| compound | symmetry | functional | remark | volume [A^3/atom] |
|---|---|---|---|---|
| CoNi2Cu4 | Immm | EAM (force field) | - | 11.4 |
| Pt2Zr2S6TeSe | Cm | rev-vdW-DF2 | doubtful: it relaxed to a cell whose proportions differ from the given one's by over 8% | 22.0 |
| Sc2Ti2Sn2N | I4/mmm | GGA-PBEsol | - | 17.9 |
| CuYSi3 | P2/m | PET-MAD-S 1.6 (machine-learned potential) | - | 17.0 |